{"compound": "KPtAtO6", "space_group": "P312", "method": "r2SCAN", "in-plane (ab) electron effective mass [mₑ]": 4.0, "electron m* (∥ c) [mₑ]": 2.0}
{"compound": "Tl3Ca2SbO6", "space_group": "C2/m", "method": "r2SCAN", "electron effective mass at 15° from the a axis [mₑ]": 0.20, "effective mass of electrons at an angle of 15° to the normal of the ab plane [mₑ]": 0.46, "b-axis electron effective mass [mₑ]": 0.60}